According to DFT (r2SCAN), sulfur replacing oxygen in cubic SrTiO$_{3}$ [No. 221] (1 of 24 replaced) has a calculated widest band gap in the vicinity of the Fermi level of 1.732 eV and a calculated highest occupied to lowest unoccupied eigenvalue gap of 1.732 eV. Experiment gives undoped SrTiO3 (Pm-3m) a band gap of 3.22 eV. At the HSE06@PBE level, Mg substituting for Zn (site 3 of 3) in Zn4GeSi3N8 [P-4] (1 in 8) shows a calculated widest band gap in the vicinity of the Fermi level of 4.491 eV and a calculated highest occupied to lowest unoccupied eigenvalue gap of 4.491 eV.